DFT results

## zinc selenide (ZnSe) (space group F-43m, #216), antiphase boundary on (110), after sliding sideways from the ideal structure, under 3% tensile strain along the plane's normal, counting the work against that constant stress, repeated every 31 Å
TASK on r2SCAN geometries results
remark: not checked against measurements
calculated band gap narrowing: 1.555 eV
valence band edge relative to the perfect crystal's: 0.718 eV
conduction band edge relative to the perfect crystal's: -0.837 eV

## gallium nitride (GaN) (space group F-43m, #216), antiphase boundary on (110), after sliding sideways from the ideal structure, repeated every 30 Å
TASK on r2SCAN geometries results
remark: not checked against measurements
calculated band gap narrowing: 0.901 eV
valence band edge relative to the perfect crystal's: 0.852 eV
conduction band edge relative to the perfect crystal's: -0.049 eV

## gallium phosphide (GaP) (space group F-43m, #216), coherent twin boundary on (111), a rotation twin, under 2% compressive biaxial strain in the plane, repeated every 35 Å
DFT-r2SCAN results
remark: not checked against measurements; a shift away from the gap comes only from the repetition
calculated band gap narrowing: -0.019 eV
valence band edge relative to the perfect crystal's: 0.012 eV
conduction band edge relative to the perfect crystal's: 0.030 eV

## indium phosphide (InP) (space group F-43m, #216), antiphase boundary on (110), after sliding sideways from the ideal structure, under 3% compressive strain along the plane's normal, counting the work against that constant stress, repeated every 28 Å
HSE06 on r2SCAN geometries results
remark: not checked against measurements; a shift away from the gap comes only from the repetition
calculated band gap narrowing: 0.324 eV
valence band edge relative to the perfect crystal's: 0.348 eV
conduction band edge relative to the perfect crystal's: 0.024 eV

## cadmium selenide (CdSe) (space group F-43m, #216), extrinsic stacking fault on (111), repeated every 57 Å
HSE06 on r2SCAN geometries results
remark: a shift away from the gap comes only from the repetition
calculated band gap narrowing: -0.004 eV
valence band edge relative to the perfect crystal's: 0.003 eV
conduction band edge relative to the perfect crystal's: 0.007 eV

## BN (space group P63mc), extrinsic stacking fault on (0001), repeated every 53 Å
HSE06 on r2SCAN geometries results
calculated band gap narrowing: 0.226 eV
valence band edge relative to the perfect crystal's: 0.005 eV
conduction band edge relative to the perfect crystal's: -0.221 eV
calculated band gap without the fault: 6.521 eV

## SiC (space group F-43m, #216), intrinsic stacking fault on (111), repeated every 50 Å
TASK on r2SCAN geometries results
remark: not checked against measurements; a shift away from the gap comes only from the repetition; not converged with the faults' spacing
calculated band gap narrowing: 0.043 eV
valence band edge relative to the perfect crystal's: 0.069 eV
conduction band edge relative to the perfect crystal's: 0.026 eV

## C (space group Fd-3m, #227), extrinsic stacking fault on (111), repeated every 51 Å
DFT-r2SCAN results
remark: not checked against measurements; a shift away from the gap comes only from the repetition
calculated band gap narrowing: 0.002 eV
valence band edge relative to the perfect crystal's: 0.036 eV
conduction band edge relative to the perfect crystal's: 0.034 eV